First-principles data

Compound, Space group, Case, Theory, Remark, Result
Cd3Mg3S4Te2, Cm, "In on the Mg site (site 1 of 3), on 1 of 9 sublattice sites", r²SCAN+rVV10+SOC, doubtful: it includes the strain energy of another functional's geometry, substitution energy 2.6 eV
MoP2, Cmc21, "Sb substituting for P (4-fold site), 1 in 24", HSE06, -, density of states within about 0.4 eV of the Fermi level 0.116 states/eV per atom
Co2CaSiP, I4mm, "Fe on the Co site, on 1 of 10 sublattice sites", HSE06, -, density of states within about 0.4 eV of the Fermi level 0.236 states/eV per atom
In4AuRh5, P4/mmm, "neutral Au vacancy, 40-site supercell", r2SCAN, -, mean outward shift of the defect site's first shell of neighbours -0.066 Å; largest shift of a host atom 0.127 Å
Cd3ZnS3Te, P3m1, -, HISS, -, computed smallest direct gap 0.949 eV; hole mass (harmonic mean over directions) 0.338 m_e
Sr2P (11-20), R-3m, t_film = 11.1 Å, vdW-DF, -, work function 1.9 eV
Ru3Rh5, Pmm2, -, MACE-MPA-0 (machine-learned potential), -, formation energy 0.0 eV/atom
Sn4Ge3Si5, P3m1, "Al on the Si site (site 5 of 5), on 1 of 15 sublattice sites", r2SCAN, -, computed gap between filled and empty levels 0.000 eV
Sn5Cu4Au2Pd, P3m1, "Ni on the Cu site (site 1 of 4), on 1 of 12 sublattice sites", optB88-vdW, -, density of states within about 0.4 eV of the Fermi level 0.407 states/eV per atom
Cd6MgS3Te4, R3m, -, HISS, -, computed widest gap near the Fermi level 1.244 eV; computed gap between filled and empty levels 1.244 eV
AuZr3C, Cmcm, "neutral Zr vacancy (15-fold site), 30-site supercell", HISS, -, density of states within about 0.4 eV of the Fermi level 0.499 states/eV per atom
SnAuSb2 (110), I-42d, t_film = 9.0 Å, HSE06, -, electron affinity 4.5 eV
Mg2AuGaSe4, I-42m, -, LDA, -, computed widest gap near the Fermi level 0.716 eV; computed gap between filled and empty levels 0.716 eV
Ga2Co2Ge, P-3m1, -, PBEsol, -, density of states within about 0.4 eV of the Fermi level 0.632 states/eV per atom
Na5GaGe2, P21/m, -, r2SCAN, -, shortest distance between two atoms 2.330 Å
GaVHf (100), P4/nmm, t_film = 7.4 Å, HISS, -, work function 3.8 eV
Sn4Pd, C2/m, "Pb on the Sn site (site 3 of 3), on 1 of 24 sublattice sites", HSE06, -, density of states within about 0.4 eV of the Fermi level 0.397 states/eV per atom
Y4SiSb2, I-42d, "As on the Sb site, on 1 of 8 sublattice sites", r²SCAN+rVV10, -, substitution energy -0.5 eV
Sc6Mg2CO, Fm-3m, "Cd on the Mg site, on 1 of 6 sublattice sites", r²SCAN+SOC, -, substitution energy -1.0 eV
Nb2TaC2 (11-20), R-3m, t_film = 6.3 Å, r2SCAN, -, surface energy 3.4 J/m2
ordered Ga0.25Al0.75P, Amm2, "neutral P vacancy (next to 4 Al), 32-atom cell, chemical potentials of the pure elements", r2SCAN, -, formation energy 4.7 eV
VNa2KO4 (100), I-42m, t_film = 11.5 Å, PET-OMat-S+D3(BJ) (machine-learned potential), -, surface energy 0.7 J/m2
PdAl, P213, "Cu substituting for Pd, 1 in 16", OFR2, -, density of states within about 0.4 eV of the Fermi level 0.225 states/eV per atom
Ag2CaS2 (11-20), P-3m1, t_film = 6.2 Å, GW (G₀W₀@r²SCAN), -, computed smallest direct gap 2.608 eV
AgCuBa4O8, Cmmm, -, PBEsol, -, volume 15 Å³/atom
Sn3TiSSe7, P3m1, "P on the Se site (site 4 of 7), on 1 of 28 sublattice sites", BEEF-vdW, "doubtful: the moment doesn't fit the electron count, so bands are partly filled on this k-mesh", net spin moment of the cell 0.854 μB; largest spin moment on one atom 0.126 μB
NiTi3, Imm2, "Fe on the Ni site, on 1 of 9 sublattice sites", r2SCAN, -, lattice constant a 2.905 Å; lattice constant b 8.893 Å; lattice constant c 4.762 Å; mean distance from the doped site to its 6 nearest neighbours 2.519 Å; change in volume per atom 0.032 %
Cu3Ag2Co, P-3m1, -, EAM (force field), -, volume 14 Å³/atom
InAgBaP2 (110), C2/m, t_film = 8.1 Å, r2SCAN, -, electron affinity 2.4 eV
PH4Br, P4/nmm, "2D slab, layer count 1", HISS, -, computed smallest direct gap 5.977 eV; hole mass (harmonic mean over directions) 1.515 m_e
InCoIrSc (110), F-43m, t_film = 8.9 Å, HSE06, doubtful: it includes the strain energy of another functional's geometry, surface energy 1.9 J/m2
ZnAs2, P43212, "(001) surface, 19.3 Å film", r2SCAN, -, surface energy 0.4 J/m2